Relaxed structures from a DFT study of H on P's site in InAlP2 (P-4m2)

They can include metastable forms and reference structures, such as a clean host or a free molecule. Learned potentials proposed many of the starting structures, and made any amorphous part.

A periodic cell (Al12HIn12P23), relaxed in r2SCAN with forces of up to 0.47 eV/Å left:
48
Lattice="-4.0164 -8.0328 -5.6938 4.0164 -8.0328 5.6938 -8.0328 4.0164 5.6938" pbc="T T T"
H -3.101 -6.05 -3.629
Al -2.056 -9.967 -2.892
Al -6.455 -5.998 -2.695
P -2.086 -12.015 -1.674
P -6.037 -7.998 -1.587
P -6.057 -3.998 -1.582
P -1.971 -8.04 -1.511
P -1.993 -3.972 -1.518
In -0.145 -15.541 -0.013
In -0.142 -12.499 -0.032
In 0.013 -8.145 0.033
In -4.007 -7.98 -0.023
In -8.101 -3.977 -0.004
In -4.026 -4.019 -0.007
In 0.004 -3.858 0.02
P -0.047 -10.28 1.475
P -4.055 -10.02 1.487
P -8.061 -5.988 1.534
P -0.063 -5.999 1.458
P -7.959 -1.971 1.532
P -4.03 -1.977 1.513
P -0.023 -1.72 1.467
P -4.073 -6.011 1.554
Al 1.94 -10.065 2.802
Al -6.041 -10.014 2.809
Al -2.044 -10.045 2.766
Al -2.033 -6.002 2.797
Al 1.911 -6.005 2.766
Al -6.003 -1.985 2.847
Al -2.01 -1.954 2.765
Al -6.08 -6.026 2.866
Al -9.86 -1.995 2.955
P 1.92 -8.021 4.035
P -6.103 -11.98 4.148
P -6.101 -8.052 4.146
P -2.061 -8.03 4.063
P -6.043 -4.005 4.13
P -2.041 -3.97 4.061
P -6.037 0.045 4.124
In -4.059 -8.017 5.649
In -0.053 -8.037 5.613
In -0.032 -3.961 5.598
In -4.025 -3.987 5.656
In -4.05 0.028 5.699
P -4.082 -6.003 7.2
P -0.157 -5.986 7.157
P -4.05 -1.991 7.218
Al -2.128 -5.968 8.549

A periodic cell (Al12HIn12P23, charge -1, atomic moments summing to 0.4 μB), relaxed in r2SCAN with forces of up to 0.14 eV/Å left:
48
Lattice="-4.0164 -8.0328 -5.6938 4.0164 -8.0328 5.6938 -8.0328 4.0164 5.6938" pbc="T T T"
H -3.022 -6.032 -3.794
Al -6.145 -6.141 -3.019
Al -2.068 -9.957 -2.891
P -2.103 -11.999 -1.657
P -6.056 -4.104 -1.673
P -6.085 -8.041 -1.569
P -1.987 -8.017 -1.522
P -1.988 -3.976 -1.537
In -0.099 -12.397 -0.084
In -8.076 -4.004 -0.08
In -4.063 -4.015 -0.068
In -0.003 -8.12 0.033
In -8.066 -8.007 0.018
In -4.051 -8.014 -0.04
In -0.011 -3.842 0.035
In -0.291 -15.366 0.233
P -0.04 -10.243 1.483
P -4.075 -10.043 1.499
P -8.068 -5.976 1.536
P -4.075 -6.006 1.512
P -0.063 -5.988 1.474
P -7.903 -2.001 1.513
P -4.009 -1.995 1.5
P -0.034 -1.713 1.486
Al -2.051 -10.097 2.774
Al 1.941 -10.031 2.834
Al -6.065 -6 2.838
Al -2.056 -6.029 2.79
Al 1.908 -6.01 2.808
Al -5.97 -1.969 2.845
Al -2.004 -1.986 2.801
Al -6.053 -10.04 2.856
Al -9.816 -1.987 2.911
P -2.083 -8.062 4.057
P -6.06 -8.015 4.113
P 1.924 -8.001 4.099
P -6.045 -3.991 4.136
P -2.062 -4.014 4.079
P -6.049 0.054 4.142
P -6.197 -11.963 4.246
In -0.09 -8.014 5.631
In -0.053 -4.011 5.633
In -4.056 -8.015 5.675
In -4.038 -3.986 5.689
P -4.086 -5.999 7.234
P -0.181 -6.005 7.204
P -4.063 -1.988 7.257
Al -2.125 -5.928 8.597

A periodic cell (Al12HIn12P23, charge -2), relaxed in r2SCAN with forces of up to 0.14 eV/Å left:
48
Lattice="-4.0164 -8.0328 -5.6938 4.0164 -8.0328 5.6938 -8.0328 4.0164 5.6938" pbc="T T T"
Al -2.208 -6.196 -2.969
Al -5.798 -5.8 -3.024
H -3.982 -5.984 -2.84
P -5.992 -7.918 -1.705
P -2.046 -12.075 -1.624
P -1.979 -8.115 -1.559
P -1.998 -4.092 -1.631
P -6.027 -3.933 -1.548
In -4.032 -8.036 -0.078
In -8.047 -4.002 -0.048
In -3.989 -4.01 -0.043
In -0.343 -12.536 0.31
P -4.004 -10.019 1.51
P -0.004 -6.051 1.496
P -8.042 -6.037 1.497
P -4.05 -6.043 1.524
P -8.091 -2.028 1.55
P -4.015 -1.991 1.507
P 0.007 -1.899 1.457
P 0.038 -10.165 1.56
Al -6.015 -10.037 2.82
Al -1.98 -9.99 2.831
Al -10.063 -6.07 2.799
Al -2.018 -6.01 2.798
Al -6.048 -2.029 2.787
Al -1.985 -1.944 2.775
Al -6.072 -6.11 2.861
P -6.006 -12.071 4.051
P -2.015 -7.988 4.133
P -6.027 -4.049 4.092
P -2.019 -3.971 4.066
P -6.019 -0.015 4.083
P -6.191 -8.103 4.218
P 2.162 -7.999 4.201
In 0.069 -7.986 5.644
In -4.013 -4.022 5.647
In -0.018 -4.021 5.644
In -8.036 0.032 5.642
In -3.973 0.018 5.591
In -4.092 -8.065 5.656
In -8.015 -4.124 5.691
In -7.7 -11.572 5.962
P -4.018 -6.032 7.203
P 0.044 -5.999 7.23
P -4.007 -1.995 7.171
Al -1.99 -6.035 8.471
Al -6.028 -2.038 8.511
Al -5.99 -6.011 8.582

A periodic cell (Al12HIn12P23, charge -1, atomic moments summing to 0.4 μB), relaxed in r2SCAN with forces of up to 0.15 eV/Å left:
48
Lattice="-4.0164 -8.0328 -5.6938 4.0164 -8.0328 5.6938 -8.0328 4.0164 5.6938" pbc="T T T"
H -4.896 -6.007 -3.647
Al -2.009 -10.017 -2.841
Al -6.205 -6.017 -2.744
P -1.948 -12.063 -1.576
P -1.978 -7.998 -1.576
P -1.986 -4.012 -1.557
P -6.063 -8.041 -1.499
P -6.055 -3.996 -1.504
In -3.959 -12.069 -0.042
In -3.99 -8.015 -0.029
In -8.053 -3.995 0.025
In -3.999 -4.013 -0.012
In -0.001 -3.89 0.026
In -8.054 -8.045 0.052
P 0.02 -10.31 1.47
P -3.962 -10.05 1.493
P -3.994 -6.021 1.542
P 0.013 -6.024 1.482
P -7.937 -1.98 1.549
P -3.967 -2.001 1.549
P 0.034 -1.744 1.498
P -8.025 -6.012 1.569
Al -5.949 -10.051 2.807
Al -1.961 -10.091 2.804
Al -6.002 -6.035 2.846
Al -1.966 -6.026 2.813
Al 1.987 -6.036 2.832
Al -9.955 -1.974 2.788
Al -1.952 -1.959 2.826
Al -5.966 -2.004 2.861
P -5.992 -12.048 4.103
P -5.977 -8.054 4.099
P -1.95 -8.054 4.081
P 2.039 -8.045 4.108
P -6.005 -4.027 4.14
P -1.964 -4.003 4.096
P -6.024 0.011 4.154
In -3.966 -8.042 5.638
In -7.967 -11.545 5.687
In -7.933 -8.586 5.724
In 0.047 -8.038 5.667
In -8.024 -4.138 5.705
In -3.973 -4.012 5.674
P -4.03 -6.037 7.211
P -0.08 -6.031 7.224
P -3.999 -2.031 7.263
Al -6.042 -6.048 8.511
Al -2.051 -6.025 8.531

A periodic cell (Al12HIn12P23, charge +1, atomic moments summing to 0.4 μB), relaxed in r2SCAN with forces of up to 0.10 eV/Å left:
48
Lattice="-4.0164 -8.0328 -5.6938 4.0164 -8.0328 5.6938 -8.0328 4.0164 5.6938" pbc="T T T"
H -4.017 -6.008 -3.112
Al -5.903 -6.012 -2.698
Al -2.119 -6.018 -2.701
P -2.068 -12.062 -1.656
P -2.044 -8.067 -1.546
P -6.002 -8.045 -1.53
P -5.997 -3.983 -1.508
P -2.037 -3.976 -1.54
In -4.014 -8.05 0.04
In -8.041 -4.005 0.012
In -4.01 -3.985 0.06
P 0.017 -10.171 1.497
P -3.97 -10.066 1.537
P -8.045 -6.024 1.528
P -0.028 -6.027 1.481
P -0.035 -1.881 1.504
P -4.016 -6.028 1.557
P -8.19 -2 1.566
P -4.07 -1.982 1.584
Al -1.972 -10.056 2.838
Al -5.993 -10.046 2.776
Al -10.06 -6 2.791
Al -6.04 -6.019 2.821
Al -2.001 -6.03 2.835
Al -6.118 -2.007 2.845
Al -2.032 -1.989 2.838
P 1.95 -8.04 4.036
P -5.959 -12.039 4.071
P -5.971 -8.056 4.076
P -1.978 -8.044 4.125
P -6.042 -4.024 4.115
P -1.985 -4.013 4.108
P -6.032 0.012 4.11
In -8.043 -8.106 5.501
In -4.007 -4.015 5.641
In -3.996 -8.047 5.672
In 0.021 -8.037 5.693
In -8.035 -4.071 5.669
In 0.016 -4.028 5.676
In -4.036 0.005 5.672
In -8.027 0.057 5.671
P -3.948 -6.024 7.199
P 0.174 -6.022 7.245
P -4.003 -2.013 7.2
Al -6.046 -2.017 8.441
Al -5.98 -6.056 8.467
Al -1.924 -6.034 8.498
In -4.025 -3.967 11.184

A periodic cell (Al24HIn24P47, charge +2), relaxed in r2SCAN:
96
Lattice="0 8.0328 11.3876 8.0328 -12.0491 0 8.0328 12.0491 0" pbc="T T T"
In 4.068 -0.05 0.004
In 11.994 -0.007 0.015
In 8.033 4.013 -0.001
In 11.99 4.008 0.019
In 4.061 4.051 0.006
P 4.042 -2.031 1.55
P 8.046 -2.032 1.549
P 12.052 -2.016 1.548
P 4.117 2.001 1.514
P 8.059 1.997 1.538
P 12.005 1.999 1.541
P 4.044 6.031 1.55
P 8.042 -6.071 1.588
H 15.3 2.036 1.625
P 8.043 6.026 1.55
P 12.046 6.014 1.55
P 8.041 10.069 1.584
Al 14.039 2.01 2.742
Al 10.089 -6.028 2.838
Al 6.044 -2.025 2.849
Al 10.048 -2.023 2.848
Al 10.086 10.027 2.839
Al 5.999 -6.044 2.859
Al 6.102 2 2.862
Al 10.032 1.997 2.858
Al 6.043 6.029 2.853
Al 10.044 6.02 2.853
Al 6.003 10.051 2.86
Al 2.508 2.004 3.164
P 6.028 -4.033 4.136
P 10.048 -4.036 4.138
P 6.039 -0.014 4.141
P 10.051 -0.015 4.139
P 14.085 0.033 4.098
P 6.045 4.014 4.141
P 10.045 4.008 4.14
P 14.08 3.98 4.103
P 6.034 8.038 4.136
P 10.04 8.033 4.138
P 2.006 -0.019 4.158
P 2.011 4.027 4.169
In 8.035 -4.034 5.678
In 4.058 -0.016 5.72
In 8.052 -0.007 5.689
In 12.071 0.011 5.667
In 4.068 4.029 5.726
In 8.052 4.007 5.703
In 12.066 3.986 5.665
In 16.034 3.996 5.71
In 4.027 8.035 5.682
In 8.034 8.028 5.695
In 12.05 8.01 5.682
In 8.003 12.062 5.712
P 8.039 -6.029 7.24
P 8.038 -2.025 7.227
P 4.015 2.003 7.246
P 8.041 1.99 7.248
P 12.056 1.999 7.24
P 8.04 6.017 7.236
P 12.054 5.996 7.222
P 4.026 10.044 7.223
P 8.029 10.039 7.233
P 12.041 10.018 7.234
P 4.024 6.038 7.251
P 8.032 14.056 7.255
Al 6.029 -2.02 8.495
Al 10.045 -2.014 8.496
Al 6.027 2.016 8.527
Al 10.051 2.007 8.531
Al 2.013 6.003 8.53
Al 6.043 6.014 8.539
Al 10.045 6.004 8.527
Al 14.049 5.99 8.512
Al 6.024 10.035 8.531
Al 10.029 10.035 8.534
Al 6.021 14.056 8.543
Al 10.038 14.055 8.545
P 5.952 -0.028 9.814
P 10.078 -0.037 9.844
P 2.019 4.015 9.84
P 6.033 4.005 9.838
P 10.05 3.999 9.837
P 14.066 4.014 9.841
P 2.053 8.049 9.838
P 6.043 8.025 9.824
P 10.034 8.017 9.812
P 13.986 8.033 9.807
P 6.034 12.043 9.826
P 10.028 12.045 9.822
In 7.991 0.233 11.196
In 8.001 19.815 11.176
In 4.028 3.996 11.384
In 8.044 4.008 11.382
In 12.058 4.021 11.381
In 8.043 8.015 11.384
In 8.041 16.054 11.386

A periodic cell (Al24HIn24P47), relaxed in r2SCAN:
96
Lattice="0 8.0328 11.3876 8.0328 -12.0491 0 8.0328 12.0491 0" pbc="T T T"
In 8.032 -4.17 0.017
In 4.019 -4.015 0.004
In 12.044 -4.016 0.004
In 3.975 0.025 0.014
In 8.033 -0.028 0.017
In 12.089 0.025 0.012
In 3.974 3.995 0.004
In 8.034 4.03 0.005
In 12.097 3.993 0.006
In 8.033 8.188 0.009
P 8.032 -6.298 1.475
P 8.032 -2.088 1.532
P 4.008 -1.999 1.549
P 12.057 -1.999 1.548
P 4.006 6.012 1.545
P 12.056 6.013 1.544
P 8.029 6.094 1.511
P 8.031 10.309 1.474
P 3.854 2.013 1.609
P 8.036 2.005 1.566
P 12.219 2.01 1.61
Al 6.053 -6.059 2.808
Al 10.008 -6.063 2.812
Al 6.022 -2.023 2.837
Al 10.04 -2.025 2.835
Al 5.965 2.015 2.835
Al 10.103 2.013 2.834
H 16.044 2.02 2.826
Al 6.027 6.037 2.824
Al 10.033 6.039 2.821
Al 6.054 10.069 2.81
Al 10.007 10.07 2.808
Al 1.856 2.012 3.039
Al 14.201 2.012 3.061
P 6.039 -4.047 4.108
P 10.027 -4.048 4.108
P 6.023 0 4.119
P 10.044 -0.002 4.118
P 6.025 4.027 4.128
P 10.046 4.028 4.124
P 6.048 8.051 4.105
P 10.017 8.053 4.106
P 1.994 4.046 4.207
P 14.074 4.058 4.209
P 6.044 12.01 4.201
P 10.013 12.018 4.189
In 4.024 8.024 5.647
In 12.041 8.022 5.646
In 8.033 -4.015 5.68
In 4.031 0.008 5.691
In 8.033 0.003 5.672
In 12.026 0.002 5.702
In 4.044 4.015 5.718
In 8.036 4.022 5.681
In 12.023 4.017 5.715
In 8.032 8.032 5.691
In 8.032 12.018 5.769
In 8.033 16.083 5.771
P 8.034 -2.008 7.219
P 8.032 2.011 7.222
P 4.019 6.041 7.242
P 8.032 6.029 7.247
P 12.043 6.039 7.245
P 4.042 10.021 7.208
P 12.02 10.029 7.201
P 8.03 -5.997 7.269
P 4.022 1.998 7.258
P 12.041 2.004 7.256
P 8.032 10.008 7.285
P 8.03 14.046 7.285
Al 5.991 -2.005 8.489
Al 10.072 -2.009 8.495
Al 6.041 1.996 8.546
Al 10.023 1.999 8.544
Al 2.007 6.046 8.555
Al 6.023 6.023 8.555
Al 10.036 6.022 8.556
Al 14.052 6.049 8.556
Al 6.016 10.025 8.562
Al 10.046 10.027 8.559
Al 6.012 14.057 8.574
Al 10.046 14.054 8.572
P 6.043 -0.026 9.811
P 10.03 -0.021 9.808
P 2.011 4.033 9.842
P 6.029 4.003 9.841
P 10.034 4.002 9.843
P 14.055 4.036 9.844
P 2.002 8.063 9.82
P 14.066 8.069 9.819
P 6.011 8.027 9.868
P 10.055 8.028 9.865
P 6.01 12.036 9.857
P 10.061 12.035 9.86
In 8.036 -3.531 11.364
In 8.038 -0.492 11.362

A periodic cell (Al24HIn24P47, charge -2), relaxed in r2SCAN with forces of up to 0.15 eV/Å left:
96
Lattice="0 8.0328 11.3876 8.0328 -12.0491 0 8.0328 12.0491 0" pbc="T T T"
In 8.046 -4.114 0.024
In 4.015 -3.999 0.015
In 12.064 -3.991 0.011
In 8.011 -0.021 0.012
In 8.039 4.06 0.003
In 8.047 8.228 0.069
In 15.626 0.885 0.602
P 8.061 -6.218 1.465
P 4.121 2.006 1.544
P 8.035 2.019 1.538
P 11.936 2.001 1.533
P 4.028 6.031 1.546
P 12.063 6.016 1.543
P 8.04 6.098 1.533
P 8.038 10.312 1.541
P 4.011 -1.99 1.565
P 8.038 -2.049 1.551
P 12.062 -1.986 1.563
H 0.951 1.881 2.015
Al 14.014 1.758 2.689
Al 6.077 -6.108 2.796
Al 10.029 -6.052 2.816
Al 6.038 6.026 2.844
Al 10.046 6.036 2.837
Al 10.01 10.082 2.845
Al 6.025 -2.027 2.85
Al 10.048 -2.01 2.853
Al 2.217 1.984 2.948
Al 6.069 2.007 2.858
Al 10.001 2.013 2.861
Al 6.07 10.049 2.855
P 14.127 3.873 4.006
P 6.045 -4.072 4.107
P 10.033 -4.035 4.13
P 10.061 4.033 4.145
P 6.029 8.024 4.14
P 10.044 8.047 4.127
P 14.003 -0.061 4.231
P 2.065 -0.015 4.227
P 6.04 -0.011 4.157
P 10.038 -0.003 4.164
P 2.056 4.032 4.17
P 6.039 4.025 4.155
In 12.143 4.017 5.619
In 8.03 -8.027 5.668
In 8.028 -4.007 5.704
In 8.038 -0.011 5.727
In 8.053 4.033 5.698
In 4.035 4.083 5.737
In 4.016 8.026 5.69
In 8.04 8.037 5.688
In 12.062 8.018 5.668
In 8.03 12.07 5.703
In 4.058 -0.009 5.759
In 12.019 -0.018 5.773
P 8.028 -6.02 7.249
P 4.008 2.05 7.244
P 8.04 2.029 7.244
P 12.078 2.056 7.231
P 12.089 6.019 7.234
P 8.02 10.044 7.244
P 12.045 10.005 7.249
P 8.028 -2.014 7.274
P 8.032 6.035 7.253
P 3.991 6.071 7.311
P 3.992 10 7.278
P 8.037 14.084 7.255
Al 6.012 2.039 8.533
Al 10.069 2.044 8.523
Al 10.055 6.028 8.524
Al 10.027 10.046 8.537
Al 10.036 -2.059 8.614
Al 5.997 -2.015 8.573
Al 1.964 6.144 8.643
Al 6.023 6.052 8.565
Al 14.075 6.095 8.595
Al 6.013 10.043 8.551
Al 6.036 14.095 8.56
Al 10.037 14.101 8.561
P 6.012 0.045 9.776
P 10.092 0.043 9.76
P 10.05 4.034 9.843
P 10.004 8.029 9.82
P 6.032 12.067 9.835
P 10.042 12.065 9.829
P 6.035 4.034 9.852
P 1.996 4.066 9.859
P 14.088 4.059 9.863
P 5.993 8.048 9.866
P 14.109 8.081 9.918
P 1.771 8.094 10.018
In 8.076 -0.383 11.303
In 12.029 8.039 11.349
In 3.907 8.038 11.356
In 12.076 12.041 11.367
In 4.003 12.055 11.379

A periodic cell (Al24HIn24P47, charge -1, atomic moments summing to 0.3 μB), relaxed in r2SCAN:
96
Lattice="0 8.0328 11.3876 8.0328 -12.0491 0 8.0328 12.0491 0" pbc="T T T"
In 8.03 -4.184 0.035
In 4.016 -4.019 0.012
In 12.042 -4.015 0.013
In 3.98 0.031 0.015
In 8.029 -0.028 0.021
In 12.081 0.038 0.014
In 3.953 3.984 0.004
In 8.015 4.031 0.005
In 12.066 3.982 0.001
In 8.033 8.189 0.021
In 8.057 -11.555 0.057
In 7.975 -8.578 0.088
P 8.027 -6.302 1.508
P 8.03 -2.09 1.539
P 4.002 6.01 1.548
P 12.05 6.009 1.548
P 8.026 6.092 1.523
P 8.037 10.297 1.504
P 4.008 -2 1.552
P 12.052 -1.996 1.551
P 3.917 2.009 1.607
P 8.016 2.006 1.562
P 12.105 2.016 1.6
Al 6.041 -6.07 2.836
Al 10.013 -6.079 2.838
Al 6.019 -2.024 2.847
Al 10.039 -2.025 2.845
H 0.076 2.027 2.754
Al 5.978 2.012 2.839
Al 10.055 2.01 2.833
Al 14.233 2.054 2.836
Al 6.019 6.038 2.834
Al 10.032 6.032 2.835
Al 6.046 10.095 2.829
Al 10.018 10.078 2.838
Al 1.855 1.993 2.93
P 10.026 -4.05 4.122
P 6.029 -4.045 4.123
P 6.026 -0.004 4.134
P 10.038 -0.005 4.131
P 14.075 0.031 4.139
P 6.025 4.028 4.139
P 10.04 4.023 4.141
P 10.019 8.047 4.12
P 6.035 8.059 4.114
P 2.015 -0.018 4.192
P 2.018 4.016 4.194
P 14.055 4.022 4.181
In 8.028 -4.016 5.694
In 4.03 -0.006 5.711
In 8.034 -0.006 5.691
In 12.061 0.013 5.676
In 4.032 4.016 5.719
In 8.032 4.014 5.695
In 12.04 4.009 5.716
In 4.019 8.029 5.67
In 8.024 8.033 5.696
In 12.036 8.021 5.671
In 8.024 12.035 5.715
In 8.03 16.078 5.722
P 8.027 -2.012 7.241
P 8.027 2.004 7.243
P 4.029 10.039 7.216
P 12.026 10.02 7.233
P 8.026 -6.012 7.263
P 4.019 1.998 7.267
P 12.031 1.996 7.267
P 4.019 6.037 7.256
P 8.028 6.025 7.253
P 12.042 6.033 7.261
P 8.022 10.027 7.263
P 8.022 14.052 7.263
Al 5.992 -2.019 8.529
Al 10.062 -2.001 8.525
Al 6.031 1.982 8.565
Al 10.018 1.976 8.569
Al 2.002 6.049 8.559
Al 6.022 6.022 8.564
Al 10.032 6.02 8.565
Al 14.055 6.053 8.57
Al 6.012 10.032 8.555
Al 10.029 10.03 8.556
Al 6.012 14.058 8.565
Al 10.03 14.058 8.56
P 6.037 -0.031 9.835
P 2.007 4.032 9.845
P 1.994 8.058 9.832
P 10.036 12.044 9.85
P 9.972 -0.029 9.856
P 6.03 3.998 9.851
P 10.027 3.996 9.852
P 14.056 4.033 9.851
P 6.014 8.029 9.863
P 10.046 8.028 9.864
P 14.092 8.057 9.858
P 5.992 12.042 9.854

A periodic cell (Al24HIn24P47, charge +1, atomic moments summing to 0.5 μB), relaxed in r2SCAN:
96
Lattice="0 8.0328 11.3876 8.0328 -12.0491 0 8.0328 12.0491 0" pbc="T T T"
In 8.035 -4.122 0.021
In 4.021 -4.029 0.005
In 12.049 -4.007 0.005
In 8.039 -0.034 0.014
In 12.023 0.002 0.017
In 8.034 4.038 0.007
In 12.02 4.006 0.016
In 8.03 8.13 0.015
P 8.036 -6.218 1.534
P 8.03 -2.069 1.55
P 4.109 2.006 1.51
P 8.044 2.003 1.541
P 8.032 6.073 1.539
P 8.039 10.219 1.533
P 4.025 -2.017 1.555
P 12.048 -2.007 1.558
P 11.961 2.004 1.56
P 4.026 6.025 1.553
P 12.046 6.015 1.555
H 15.19 2.058 1.793
Al 6.023 -6.063 2.842
Al 10.047 -6.05 2.824
Al 10.036 -2.028 2.849
Al 6.034 6.034 2.848
Al 10.032 6.029 2.846
Al 6.026 10.077 2.841
Al 10.047 10.056 2.826
Al 6.03 -2.026 2.855
Al 6.085 2.009 2.861
Al 10.001 2.007 2.876
Al 13.929 2.023 2.861
Al 2.438 2.009 3.102
P 6.036 -4.045 4.127
P 10.032 -4.048 4.129
P 6.031 -0.006 4.144
P 10.029 -0.018 4.148
P 14.048 0.019 4.146
P 6.029 4.019 4.148
P 10.029 8.047 4.125
P 6.043 8.051 4.118
P 1.99 0.002 4.162
P 1.998 4.014 4.178
P 10.031 4.025 4.158
P 14.036 4.01 4.168
In 8.032 -4.024 5.69
In 4.043 -0.009 5.721
In 8.036 -0.012 5.71
In 12.04 0.007 5.698
In 4.055 4.017 5.744
In 8.033 4.012 5.716
In 12.031 4.018 5.723
In 16.024 4.001 5.729
In 4.028 8.028 5.661
In 8.031 8.031 5.692
In 12.046 8.016 5.667
In 7.993 12.071 5.724
P 8.037 6.025 7.247
P 4.035 10.027 7.214
P 8.029 10.04 7.237
P 12.034 10.018 7.228
P 8.028 -6.021 7.252
P 8.037 -2.024 7.251
P 4.024 1.991 7.267
P 8.028 1.995 7.258
P 12.041 2.003 7.263
P 4.022 6.043 7.254
P 12.045 6.039 7.262
P 8.034 14.06 7.272
Al 6.007 -2.015 8.52
Al 10.073 -2.016 8.507
Al 2.003 6.016 8.543
Al 6.024 10.036 8.537
Al 10.028 10.039 8.54
Al 6.036 1.987 8.573
Al 10.031 2.004 8.553
Al 6.038 6.012 8.552
Al 10.032 6.018 8.558
Al 14.057 6.034 8.559
Al 6.018 14.066 8.558
Al 10.041 14.061 8.563
P 10.071 -0.032 9.826
P 14.059 4.03 9.85
P 2.049 8.046 9.822
P 6.042 8.026 9.834
P 10.036 8.032 9.836
P 6.035 12.047 9.831
P 10.034 12.047 9.835
P 6.011 -0.047 9.865
P 2.007 4.026 9.852
P 6.035 3.998 9.852
P 10.036 4.001 9.852
P 14.042 8.066 9.857
In 8.059 -3.805 11.344
In 8.052 -0.24 11.36
In 4.043 7.991 11.378
In 4.037 12.086 11.375

A periodic cell (Al24HIn24P47, charge +2), relaxed in r2SCAN:
96
Lattice="0 8.0328 11.3876 8.0328 -12.0491 0 8.0328 12.0491 0" pbc="T T T"
In 8.036 -4.096 0.018
In 4.023 -4.015 0.001
In 12.048 -4.017 0.003
In 8.034 -0.035 0.011
In 8.032 4.044 0.007
In 8.034 8.115 0.018
H 8.014 -10.048 0.629
P 8.036 -6.189 1.545
P 4.112 2.007 1.512
P 8.037 2.005 1.532
P 11.958 2.005 1.513
P 8.031 6.071 1.543
P 8.032 -2.06 1.553
P 4.024 -2.015 1.561
P 12.041 -2.014 1.558
P 4.026 6.027 1.559
P 12.04 6.027 1.555
P 8.034 10.201 1.551
Al 6.011 -6.038 2.825
Al 10.055 -6.041 2.832
Al 10.028 6.034 2.847
Al 6.011 10.051 2.83
Al 10.054 10.052 2.835
Al 6.03 -2.024 2.854
Al 10.032 -2.026 2.851
Al 6.086 2.009 2.867
Al 9.982 2.008 2.87
Al 6.035 6.034 2.851
Al 2.499 2.012 3.155
Al 13.565 2.011 3.158
P 6.033 -4.042 4.131
P 10.036 -4.042 4.13
P 6.034 -0.007 4.145
P 10.037 -0.01 4.144
P 6.032 4.022 4.15
P 10.037 4.023 4.149
P 6.038 8.05 4.127
P 10.029 8.045 4.128
P 1.995 -0.001 4.168
P 14.069 -0.007 4.17
P 2.007 4.022 4.183
P 14.066 4.028 4.176
In 8.034 -4.024 5.685
In 4.054 -0.009 5.728
In 8.036 -0.007 5.707
In 12.011 -0.014 5.733
In 8.034 4.013 5.715
In 12.007 4.034 5.743
In 4.024 8.025 5.666
In 8.033 8.032 5.693
In 12.044 8.022 5.666
In 4.066 4.031 5.752
In 8.033 12.078 5.759
In 8.034 16.045 5.76
P 8.034 -2.024 7.243
P 8.034 6.027 7.242
P 4.029 10.013 7.236
P 8.03 10.037 7.244
P 12.035 10.019 7.229
P 8.033 -6.015 7.252
P 4.019 1.999 7.261
P 8.033 1.998 7.253
P 12.045 2.006 7.26
P 12.044 6.047 7.262
P 4.021 6.051 7.263
P 8.033 14.062 7.292
Al 6.009 -2.012 8.51
Al 10.054 -2.017 8.516
Al 14.058 6.021 8.547
Al 6.028 10.039 8.546
Al 10.033 10.039 8.542
Al 6.033 2.006 8.553
Al 10.03 2.006 8.553
Al 2.004 6.024 8.551
Al 6.039 6.016 8.554
Al 10.025 6.014 8.554
Al 6.014 14.068 8.57
Al 10.049 14.067 8.571
P 5.998 -0.029 9.835
P 10.067 -0.03 9.836
P 6.038 8.029 9.836
P 10.031 8.03 9.834
P 2.033 8.051 9.844
P 14.031 8.055 9.831
P 6.031 12.049 9.836
P 10.033 12.047 9.837
P 2.008 4.032 9.856
P 6.035 4.002 9.851
P 10.038 4.001 9.851
P 14.061 4.032 9.855
In 8.028 -3.899 11.31
In 8.03 -0.124 11.309
In 4.045 7.99 11.384
In 12.024 7.991 11.379
In 4.039 12.089 11.385
In 12.025 12.087 11.382

A periodic cell (Al24HIn24P47, charge +2), relaxed in r2SCAN:
96
Lattice="0 8.0328 11.3876 8.0328 -12.0491 0 8.0328 12.0491 0" pbc="T T T"
In 8.045 -4.056 0.007
In 4.036 -4.042 0
In 12.057 -4.019 0.002
In 4.083 -0.057 0.013
In 8.047 -0.032 0.003
In 12.002 -0.016 0.018
In 4.039 4.045 0.008
In 8.022 4.007 0.01
In 11.983 4.015 0.002
In 8.044 8.007 -0.001
H 7.242 -9.688 1.536
P 4.129 1.996 1.52
P 8.067 1.987 1.541
P 12.004 2.005 1.53
P 8.039 -6.085 1.605
P 4.049 -2.037 1.554
P 8.05 -2.047 1.554
P 12.056 -2.019 1.553
P 4.042 6.025 1.558
P 8.044 6.022 1.561
P 12.05 6.009 1.555
P 8.056 10.065 1.581
Al 14.023 2.099 2.732
Al 10.086 -6.032 2.849
Al 10.099 10.022 2.845
Al 6.002 -6.024 2.874
Al 6.051 -2.023 2.857
Al 10.051 -2.027 2.853
Al 6.112 2 2.867
Al 10.037 1.995 2.864
Al 6.041 6.033 2.861
Al 10.049 6.014 2.859
Al 6.013 10.068 2.85
Al 2.53 1.997 3.177
P 10.051 -4.038 4.147
P 6.053 -0.012 4.147
P 10.061 -0.018 4.141
P 14.122 0.081 4.053
P 6.051 4.013 4.147
P 14.067 4.011 4.139
P 10.04 8.028 4.144
P 6.037 8.054 4.135
P 6.028 -4.021 4.152
P 2.019 -0.024 4.167
P 2.016 4.017 4.177
P 10.045 4.002 4.151
In 12.097 0.022 5.647
In 8.039 -4.033 5.687
In 4.075 -0.025 5.729
In 8.064 -0.012 5.699
In 4.078 4.016 5.736
In 8.053 3.998 5.718
In 12.046 3.973 5.699
In 4.031 8.039 5.687
In 8.034 8.027 5.699
In 12.049 8.01 5.691
In 8.011 12.065 5.71
In 8.01 16.039 5.722
P 8.044 -6.033 7.246
P 8.045 -2.028 7.239
P 4.04 6.034 7.247
P 8.05 6.015 7.242
P 12.051 5.996 7.232
P 8.026 10.041 7.233
P 12.043 10.014 7.247
P 4.03 10.057 7.218
P 4.023 1.991 7.258
P 8.043 1.98 7.261
P 12.039 1.974 7.265
P 8.029 14.05 7.263
Al 6.032 -2.018 8.506
Al 10.05 -2.003 8.512
Al 6.037 2 8.549
Al 2.029 5.988 8.52
Al 6.052 6.006 8.543
Al 10.047 5.995 8.543
Al 14.049 5.979 8.513
Al 6.022 10.036 8.534
Al 10.026 10.035 8.538
Al 10.039 14.05 8.548
Al 10.028 1.969 8.577
Al 6.015 14.046 8.551
P 5.963 -0.038 9.835
P 2.025 4.01 9.844
P 6.04 3.998 9.844
P 10.048 3.986 9.849
P 14.067 4.005 9.847
P 2.088 8.034 9.818
P 6.05 8.022 9.823
P 10.038 8.016 9.819
P 13.993 8.024 9.807
P 6.024 12.037 9.838
P 10.011 12.044 9.826
P 10.009 -0.07 9.918
In 8.033 19.748 11.118
In 7.922 0.044 11.378
